Computed values

## the Al adatom on Al-terminated CsCl-type RhAl(210), ideal cut, lowest-energy termination
RPBE + transition-state theory with r²SCAN vibrations results
remark: the same calculation in r2SCAN missed its lab check on pure metals' adatoms
log10 D$_{defect}$ (cm²/s) at 300 °C, ⊥ [001]: -10.1
log10 of the surface mass-transport diffusivity δD (cm³/s) at 100 °C across [001], stoichiometric crystal: -38.6
log10 of the surface mass-transport diffusivity δD (cm³/s) at 300 °C across [001], stoichiometric crystal: -28.2
log10 of the surface mass-transport diffusivity δD (cm³/s) at 400 °C across [001], stoichiometric crystal: -25.3

## cubic TiN (#225), Cl bound to the Ti vacancy
r²SCAN+rVV10 on rescaled r²SCAN geometries results
remark: not checked against measurements; the small cell strains the interstitial, raising its energy
log₁₀ c$_{v}$ for 50% Cl trapping at 100 °C (c$_{v}$ in vacancies per host atom): -38.3
log₁₀ c$_{v}$ for 50% Cl trapping at 400 °C (c$_{v}$ in vacancies per host atom): -21.2
log₁₀ c$_{v}$ for 50% Cl trapping at 800 °C (c$_{v}$ in vacancies per host atom): -13.2